Computed values

tetragonal Tm5Al2Si (space group No. 140) was studied in r2SCAN, where its energy of formation equals -0.48 eV/atom.
Within r2SCAN+U, triclinic LiMnO(PO4) (space group No. 2) is found to have a largest atomic moment of 2.43 μB, a magnetisation of 0.00 T and a lead of parallel spins over the best other order of -25 meV per magnetic atom.
Within r2SCAN+rVV10, tetragonal Ag2ZnI4 (space group No. 82) is found to have a volume of 34.3 Å³/atom.
Within the RPA on formation and cohesion (on PBEsol's orbitals), cubic LiPt2Al (space group No. 225) is found to have a formation energy by the RPA of -0.94 eV per atom.